Computed values

Q: What does r²SCAN give for CrCTe (Pmn21) (+2% biaxial strain in the (010) plane)?
A: The net magnetic moment is 0.74 μB per atom.

Q: What does GGA-PBEsol give for Fe1 Ni5 Pt2 (#123) ((001) plane strained biaxially by -0.75%)?
A: The net magnetic moment is 0.83 μB per atom.

Task: estimate the r2SCAN+rVV10 result for Cd1 Mn1 Se2 (#141).
Answer: net magnetic moment 0.00 μB per atom

Task: estimate the PBE+D3(BJ) result for Mo1 Re1 Se8 W2 (#156).
Answer: net magnetic moment 0.02 μB per atom

Task: estimate the MS2 result for H3 Mn1 Na1 (#221) ((111) plane strained biaxially by +0.75%) (remark: not the ground state).
Answer: net magnetic moment 0.00 μB per atom

Task: estimate the r²SCAN result for Co1 Ni8 Pt3 (#47).
Answer: net magnetic moment 0.78 μB per atom

Q: What does r²SCAN give for tetrairon nitride (#221)?
A: The net magnetic moment is 2.12 μB per atom.
When it is measured, the saturation moment per atom is 1.8 μB (γ', 0 K).

Q: What does GGA-PBEsol give for Fe2IrNi3B6 (Amm2)?
A: The net magnetic moment is 0.21 μB per atom.

Q: What does LDA give for La1 Na1 O4 V1 (#107)?
A: The net magnetic moment is 0.11 μB per atom.

Q: What does r²SCAN give for Ca2 Hf1 O6 Ru1 (#123) (with the lattice vectors of Sr2HfRuO6) (remark: doubtful)?
A: The net magnetic moment is 0.21 μB per atom.

Task: estimate the GGA-PBE result for Re1 S4 Se4 V3 (#187).
Answer: net magnetic moment 0.19 μB per atom

Task: estimate the r²SCAN result for FePS3 (C2/m) (-2.4% biaxial strain in the (001) plane) (remark: not the ground state).
Answer: net magnetic moment 0.00 μB per atom

Task: estimate the GGA-PBE result for CsCl-type cobalt monosilicide (#221).
Answer: net magnetic moment 0.31 μB per atom

Q: What does r²SCAN give for Sr3LaMn2O8 (Amm2)?
A: The net magnetic moment is 0.50 μB per atom.

Q: What does PBE+U give for Cd1 F7 Tl1 V1 (#63)?
A: The net magnetic moment is 0.10 μB per atom.

Q: What does GGA-PBEsol give for NaKNiF4 (I4mm) (+2.4% biaxial strain in the (001) plane)?
A: The net magnetic moment is 0.29 μB per atom.